First-principles data

Q: What does AM05 give for trigonal BaYCu2Ga2 (space group P-3m1, no. 164)?
A: The volume is 22.1 Å³ per atom.

Task: estimate the MACE-MPA-0 (machine-learned potential) result for monoclinic Al4BAs3Sb2 (space group Cm, no. 8).
Answer: elastic Debye temperature 318.9 K

Q: What does PET-OMat-S (machine-learned potential) give for rhombohedral NaGaTe2 (space group R-3m, no. 166)?
A: The energy of formation is -0.44 eV per atom.

Task: estimate the DFT-PBEsol result for Ga7N3P3As (space group Imm2).
Answer: energy of formation -0.27 eV per atom

Q: What does hybrid DFT (HSE06) give for trigonal ScAlSi2 (space group P-3m1, no. 164)?
A: The volume is 17.7 Å³ per atom.

Q: What does DFT-PBEsol give for rhombohedral Ba4IrSe6 (space group R-3c, no. 167)?
A: The energy of formation is -1.51 eV per atom.

Q: What does rev-vdW-DF2 give for CNH6F (space group R3m)?
A: The theoretical smallest direct gap is 6.402 eV.

Task: estimate the hybrid DFT (HSE06) result for VPO5 (space group P42/mbc) (-1% uniaxial strain along [001]).
Answer: theoretical smallest direct gap 3.427 eV and hole mass (harmonic mean over directions) 4.041 m_e